formula, symmetry, system, method, surface formation energy [J m⁻²]
rhombohedral Ga₂AsBi (112̄0) surface, No. 160, 4.2 Å film, DFT-LDA, 0.45
trigonal CoPtCu (112̄0) surface, No. 156, 5.3 Å film, MACE-MPA-0 (machine-learned potential), 1.79